DFT results

compound; symmetry; case; theory; remark; result
Al3As2Sb; P3m1, #156; ε_biax = +1% in the (10-10) plane; PET-OMat-S (machine-learned potential); -; "energy relative to the unstrained cell 1.955 meV/atom; mean in-plane stress, positive in tension 1.203 GPa"
NbWS4; P-6m2; +1% biaxial strain in the (0001) plane; GFN1-xTB (tight binding); -; calculated band gap 0.00 eV
SeO2; Pmc21, #26; ε_biax = +1% in the (001) plane; HSE06@PBE; doubtful: the step to a band edge, which was taken from another method's bands, may not hold here; calculated band gap 4.92 eV
alpha-MnS; -; -; PBE; not the ground state; magnetic moment 2.31 μB/atom